DFT results

Q: What does r²SCAN+rVV10//rev-vdW-DF2 give for the reaction CCHCHCHC* → CHCHCHC* + C* on Al/Sc-terminated Al3Sc(111) (remark: the same calculation in rev-vdW-DF2 missed its lab check)?
A: The activation barrier from the adsorbed reactant is 1.24 eV.

Task: estimate the r2SCAN meta-GGA result for an O atom (bonded to 1 In, 2 Ga and 1 Zn; 3.14 Å from the defect) at an O vacancy holding one H (charge -1; as H on metal; the missing O was bonded to 1 In and 2 Zn; nearest metals Zn at 1.6 Å, Zn at 1.9 Å, In at 2.0 Å, Zn at 3.0 Å and Zn at 3.1 Å) in amorphous mixed oxide of indium, gallium and zinc in the atomic proportions 1:1:2 (remark: not checked against measurements; a learned potential made the glass; it may ionize in a larger cell; metals trap two of the electrons, and in HSE06 such forms are almost never as stable as charge +1; without the cell's charged background, about 0.2 eV higher per unit of positive charge; with the core hole its sign may differ).
Answer: initial-state O 1s binding-energy shift (relative to its element's mean in the defect-free film) 0.26 eV and initial-state O 1s binding-energy shift (relative to the same atom without the defect) -0.08 eV